baddeleyite-type hafnia, Hg incorporated on the Hf sublattice (HgHf), total magnetization (μB): 0 for q = 0, 1 for q = -1 by DD-r2SCAN (remark: a lower electronic state was found; the host also self-traps holes; such values missed their lab check) -> vertical photoionization energy for hole emission from charge state 0 6.04 eV